Simulation summary

formula & functional & remark & rhodium-carbon distance in the activated complex (bond being broken) [Å] & d(C–H) at the transition state for the incipient bond [Å] & magnitude of the imaginary frequency at the transition state in the rigid-slab approximation [cm^-1] & total net Bader charge of the adsorbed species in the TS geometry [e] & ZPE difference between transition state and initial state [eV] \\
\hline
Rh(CH3)(PF3)2* + H* → Rh(PF3)2* + CH4* on Rh(211) & rev-vdW-DF2 & the barrier may be far too high, as the path may not begin at the reactant's lowest pose & 2.29 & 1.57 & 1024 & -0.22 & 0.03 \\